DFT results

Ru15Rh (Amm2), neutral Rh-on-Ru antisite (site 11 of 11), 48-atom cell by DFT (r2SCAN) -> average outward breathing displacement of the defect's nearest neighbours 0.010 Å, maximum host-atom displacement 0.016 Å
HfGe₃O₈ (P2/m, No. 10), neutral Hf monovacancy (V(Hf)), relative to the pure elements, supercell of 48 atoms by hybrid DFT (HSE06) (remark: doubtful: it includes the strain energy of another functional's geometry) -> E_form 17.1 eV